{"compound": "single Si atom adsorbed on the bcc Mo(110) surface in each periodic cell", "system": "112 Å² surface cell", "method": "LAK + Boltzmann transport", "remark": "the same calculation in r2SCAN missed its lab check", "diffuse scattering fraction 1 - p (0 for specular scattering)": 0.351, "surface-scattering contribution to the resistivity–thickness product per surface, thick-film limit, averaged over current directions [μΩ cm nm]": 3.82, "(ρ − ρ_bulk)·d per surface of a thick film, current parallel to [001] [μΩ cm nm]": 4.79, "(ρ − ρ_bulk)·d per surface of a thick film, current parallel to [11̄0] [μΩ cm nm]": 2.86, "diffuse electron scattering cross section per defect [Å²]": 29.0, "Δ(ρt) relative to the clean surface, per defect per nm² [μΩ cm nm]": 3.15}
{"compound": "IrAl(110) (CsCl structure) capped with a thin layer of melt-quenched Ta", "system": "layer of 26 atoms per nm², mean of 2 samples, 101 Å² surface cell", "method": "PBEsol + SOC + Boltzmann transport", "remark": "the same calculation in r2SCAN missed its lab check on pure metals; a learned potential made the layer; so thin a layer can crystallize, which makes the result depend on the cell; a wider cell would probably scatter more", "diffuse scattering fraction 1 - p (0 for specular scattering)": 0.424, "surface-scattering contribution to the resistivity–thickness product per surface, thick-film limit, averaged over current directions [μΩ cm nm]": 18.41, "(ρ − ρ_bulk)·d per surface of a thick film, current parallel to [001] [μΩ cm nm]": 16.63, "(ρ − ρ_bulk)·d per surface of a thick film, current parallel to [11̄0] [μΩ cm nm]": 20.12}
{"compound": "hcp Ru(10-11) with a flat, clean surface", "system": "cut with its top layer 0.34 Å above the next, 105 Å² surface cell", "method": "PBEsol + Boltzmann transport", "remark": "the same calculation in r2SCAN missed its lab check", "diffuse scattering fraction 1 - p (0 for specular scattering)": 0.519, "surface-scattering contribution to the resistivity–thickness product per surface, thick-film limit, averaged over current directions [μΩ cm nm]": 4.70, "(ρ − ρ_bulk)·d per surface of a thick film, current parallel to [12̄10] [μΩ cm nm]": 3.98, "(ρ − ρ_bulk)·d per surface of a thick film, current parallel to [101̄2̄] [μΩ cm nm]": 5.41, "drift-momentum loss fraction 1 − p on electron scattering, as calculated before relaxation (specular = 0)": 0.524, "surface-scattering contribution to the resistivity–thickness product per surface, thick-film limit, for fully diffuse scattering (p = 0) [μΩ cm nm]": 9.05}
{"compound": "RuAl(110) (CsCl prototype) with randomly placed, subsequently annealed Cl atoms at an areal density of 4.0 per nm²", "system": "mean of 2 samples, 101 Å² surface cell", "method": "PBEsol + Boltzmann transport", "remark": "the same calculation in r2SCAN missed its lab check on pure metals", "diffuse scattering fraction 1 - p (0 for specular scattering)": 0.591, "surface-scattering contribution to the resistivity–thickness product per surface, thick-film limit, averaged over current directions [μΩ cm nm]": 6.42, "(ρ − ρ_bulk)·d per surface of a thick film, current parallel to [001] [μΩ cm nm]": 3.34, "(ρ − ρ_bulk)·d per surface of a thick film, current parallel to [11̄0] [μΩ cm nm]": 9.50}
{"compound": "aluminum-terminated C2/m CuAl(001) with an atomically flat, uncontaminated surface", "system": "cut with its top layer 0.22 Å above the next (Al) layer, termination variant 1, 146 Å² surface cell, cell with β = 125°", "method": "PBEsol + Boltzmann transport", "remark": "the same calculation in r2SCAN missed its lab check on pure metals; the bare face reconstructs in this cell", "diffuse scattering fraction 1 - p (0 for specular scattering)": 0.559, "surface-scattering contribution to the resistivity–thickness product per surface, thick-film limit, averaged over current directions [μΩ cm nm]": 12.96, "(ρ − ρ_bulk)·d per surface of a thick film, current parallel to [010] [μΩ cm nm]": 9.19, "(ρ − ρ_bulk)·d per surface of a thick film, current parallel to [100] [μΩ cm nm]": 16.70, "drift-momentum loss fraction 1 − p on electron scattering, as calculated before relaxation (specular = 0)": 0.454, "surface-scattering contribution to the resistivity–thickness product per surface, thick-film limit, for fully diffuse scattering (p = 0) [μΩ cm nm]": 23.19}
{"compound": "Si-terminated C54 TiSi2(111) with a flat, clean surface", "system": "cut with its top layer 0.28 Å above the next (Si) layer, primitive surface cell, with a the shortest axis and c the longest", "method": "LAK + Boltzmann transport", "remark": "the same calculation in r2SCAN missed its lab check on pure metals", "diffuse scattering fraction 1 - p (0 for specular scattering)": 0.529, "surface-scattering contribution to the resistivity–thickness product per surface, thick-film limit, averaged over current directions [μΩ cm nm]": 12.81, "(ρ − ρ_bulk)·d per surface of a thick film, current parallel to [11̄0] [μΩ cm nm]": 12.46, "added resistivity times thickness per surface of a thick film (current perpendicular to [1-10]) [μΩ cm nm]": 13.16, "drift-momentum loss fraction 1 − p on electron scattering, as calculated before relaxation (specular = 0)": 0.516, "surface-scattering contribution to the resistivity–thickness product per surface, thick-film limit, for fully diffuse scattering (p = 0) [μΩ cm nm]": 24.23}
{"compound": "TiN/Mo(211) interface with a thin melt-quenched TiN layer on bcc Mo", "system": "layer of 44 atoms per nm², mean of 2 samples, 146 Å² surface cell", "method": "r2SCAN + Boltzmann transport", "remark": "this method missed its lab check; a learned potential made the layer; so thin a layer can crystallize, which makes the result depend on the cell", "diffuse scattering fraction 1 - p (0 for specular scattering)": 0.746, "surface-scattering contribution to the resistivity–thickness product per surface, thick-film limit, averaged over current directions [μΩ cm nm]": 8.55, "(ρ − ρ_bulk)·d per surface of a thick film, current parallel to [11̄1̄] [μΩ cm nm]": 7.61, "(ρ − ρ_bulk)·d per surface of a thick film, current parallel to [011̄] [μΩ cm nm]": 9.50}
{"compound": "L12 Al3Lu(111) roughened by a half-monolayer strip of its own atoms between two straight steps", "system": "steps about 15.3 Å apart, 180 Å² surface cell", "method": "LAK + Boltzmann transport", "remark": "the same calculation in r2SCAN missed its lab check on pure metals", "diffuse scattering fraction 1 - p (0 for specular scattering)": 0.680, "surface-scattering contribution to the resistivity–thickness product per surface, thick-film limit, averaged over current directions [μΩ cm nm]": 15.04, "surface-scattering resistivity × thickness per surface of a thick film, for transport along the steps in the [101̄] direction [μΩ cm nm]": 12.40, "Δρ·d per surface (thick-film limit, current along [12̄1], across the steps) [μΩ cm nm]": 17.68}